First-principles data

The reaction O-H* + LaCp3 → O-La(C5H5)2* + CpH (LaCp3 = tris(cyclopentadienyl)lanthanum) on amorphous SiO<sub>2</sub> surface with an OH density of 4.1 nm⁻² (supercell area of 1.45 nm²) was studied in rev-vdW-DF2//r2SCAN+rVV10 (remark: not checked against measurements; one patch of a glass that a learned potential made; the slab has a lower form), where its reaction energy (from the separated reactants to the adsorbed products) equals -1.45 eV, its reaction energy (from the separated reactants to the separated products) equals -0.87 eV and its desorption energy of the gaseous product equals 0.58 eV.